Q: What does DFT-PBEsol give for tetragonal Bi4MnHfCa2 in P-4m2 ((001) biaxial strain, ε = -0.75%)?
A: The volume is 27 Å³/atom.